Simulation summary

melt-quenched amorphous InGaZnO4 (quench rate 270 K/ps), mean spectrum of 8 random O atoms, defect-free, quenched sample 3, 1 eV broadening, energy scale calibrated to ZnO's measured peak | LAK with a full core hole on r2SCAN geometries (remark: such values missed their lab check; a learned potential made the glass) | O K-edge onset energy (σ = 0.25 Mb) 531.70 eV | intensity-weighted mean energy of the O K-edge absorption (528–548 eV) 538.37 eV | position of the only O K-edge absorption peak 534.3 eV
alpha-quartz SiO2 in P3221, interstitial O next to interstitial O, charge +1, spin 1/2, about C2 symmetry, nucleus: Si with 4 O at 1.60 to 1.62 Å, 3.59 Å from the atom with the most spin, mean of 2 alike | r2SCAN on HSE06 geometries | ∫(ρ↑ − ρ↓) dV over the atom's Voronoi cell 0.000 electrons